dimerized Si(100)-(2×1) surface saturated with one H atom per dimer atom, reaction Si-H* + SnCl4 → Si-SnCl3* + HCl, 1.18 nm² surface unit cell
functional: rev-vdW-DF2//r²SCAN+rVV10
remark: r2SCAN+rVV10 missed its lab check on barriers; an approximate top, which may be no true saddle
activation barrier (from the adsorbed state): 1.05 eV
transition-state energy (relative to the separated reactants): 0.69 eV